Simulation summary

According to a collision-limit estimate on ωB97M(2)//PBE0-D3(BJ), the gas-phase reaction Sn(OH)2 → Sn(OH) + OH (remark: not checked against measurements) has an upper-bound log10 k(p→∞) at 200 °C, with k in s⁻¹ of -27.3, an upper-bound log10 k(p→∞) at 300 °C, with k in s⁻¹ of -19.5 and an upper-bound log10 k(p→∞) at 400 °C, with k in s⁻¹ of -14.0.
At the RPBE on r²SCAN+rVV10 geometries level, the Ir(110)/w-AlN(0001)/Ir(110) capacitor in short circuit (idealized single-domain stack with sharp interfaces, film of 8 cation planes, its in-plane lattice imposed on cubic close-packed Ir) (remark: not checked against measurements) shows an E_⊥ in the film (normal to the film plane, negative if opposing P) of -2.8 MV/cm.
According to B2GP-PLYP-D3(BJ)//ωB97X-D3(BJ), the gas-phase dissociation Si(tBu)Cl3 → SiCl3 + tBu (remark: not checked against measurements) has a bond strength (BDE, 0 K) of 3.64 eV.
At the DFT (r2SCAN) level, N at the (114)[11̄0] Σ9 STGB of bcc Mo (at interstitial sites, 4.75 atoms nm⁻² of solute) shows a smallest distance between an nitrogen atom and any molybdenum atom of 2.10 Å, a nitrogen solute charge by Bader partitioning of -1.51 e and a grain boundary expansion relative to the clean boundary, measured along the boundary normal of 0.13 Å.
According to optB88-vdW//rev-vdW-DF2, the dissociation of adsorbed Ti(CH₃)₂Cl₂ into adsorbed Ti(CH₃)Cl₂ and CH₃ on the Al-terminated Al₃Ti(110) surface (remark: the same calculation in rev-vdW-DF2 missed its lab check; the saddle has no imaginary mode on a rigid slab) has an activation energy (E_a) relative to the adsorbed reactant state of 0.58 eV.
According to transition-state theory on optB88-vdW//r²SCAN+rVV10, TiCl4 adsorbed on a-Al₂O₃ slab with 7.2 surface OH per nm² (surface cell area 1.11 nm²) (remark: not checked against measurements; one patch of a glass that a learned potential made; the slab has a lower form) has an Arrhenius desorption activation energy of the intact molecule at 250 °C of 1.40 eV, a common logarithm of k_des in s⁻¹ for the molecularly adsorbed species leaving intact at 150 °C of 1.1, a common logarithm of k_des in s⁻¹ for the molecularly adsorbed species leaving intact at 250 °C of 4.3, a common logarithm of k_des in s⁻¹ for the molecularly adsorbed species leaving intact at 350 °C of 6.5 and a common logarithm of k_des in s⁻¹ for the molecularly adsorbed species leaving intact at 450 °C of 8.0.
According to r²SCAN ΔSCF, an In atom (with a share of the trapped electrons; neighbours O at 2.07, 2.10 and 2.36 Å; nearest metal In at 2.93 Å; 1.79 Å from the defect) at an O vacancy holding one H (charge -1; as H on metal; the missing O was bonded to 2 In and 1 Zn; nearest metals In at 1.8 Å, In at 1.8 Å, Zn at 2.0 Å, Ga at 3.0 Å and Ga at 3.4 Å) in a-InGaZnO₄ obtained at a quenching rate of 3 K ps⁻¹ (remark: not checked against measurements; a learned potential made the glass; metals trap two of the electrons, and in HSE06 such forms are almost never as stable as charge +1; without the cell's charged background, about 0.2 eV higher per unit of positive charge) has a XPS chemical shift ΔE_b of the In 3d level relative to its mean in the defect-free film of -0.50 eV.
At the a collision-limit estimate on CCSD(T)//PBE0-D3(BJ) level, the gas-phase reaction Cr(PF3)3 → Cr(PF3)2 + PF3 (remark: not checked against measurements; a ground state's spin is unsure; a large T1 diagnostic) shows an upper-bound log10 k(p→∞) at 200 °C, with k in s⁻¹ of 6.1, an upper-bound log10 k(p→∞) at 300 °C, with k in s⁻¹ of 8.2 and an upper-bound log10 k(p→∞) at 400 °C, with k in s⁻¹ of 9.7.
According to RPBE//rev-vdW-DF2, the dissociation of adsorbed SiF₃I into adsorbed SiF₃ and adsorbed I on the Si-terminated (021) surface of C49-TiSi₂ (indexed with a < c < b) has a saddle-point energy with respect to the gaseous reactant of 0.75 eV.
At the r²SCAN+rVV10 level, the reaction O-SiH2I* + H → O-SiHI* + H2 (hydrogen abstraction by a radical; following O-H* + SiH2I2 → O-SiH2I* + HI; the grafted Si is bonded to one O of the surface) on hydroxylated α-cristobalite SiO₂(101) (single silanols, 4.9 OH/nm²) (cell area 1.63 nm²) shows a ZPE contribution to ΔE_rxn (separated products relative to separated reactants) of 0.01 eV.
At the PBE0-D3(BJ) level, the gas-phase reaction [LuMe3]2 → 2 LuMe3 (remark: not checked against measurements) shows a dissociation enthalpy at 298 K of 219.2 kJ/mol and a ΔS(298 K, 1 bar) for the reaction of 185 J/(mol K).
At the rev-vdW-DF2//r²SCAN+rVV10 level, the reaction GeH3* + H* → GeH2* + H2(g) (elimination from an adsorbed fragment; the group's H leaves with the other site's H, and its Ge atom bonds to that site) at two neighbouring rebonded atoms at a step's foot (Si-GeH3 and Si-H) on otherwise H-covered Si(001)-2×1 with rebonded SB steps (4.73 nm² cell) (remark: not checked against measurements) shows a reaction energy with products at infinite separation of 0.94 eV, a reaction energy with products still adsorbed of 0.87 eV and an energy cost of desorbing the gaseous product from the surface of 0.07 eV.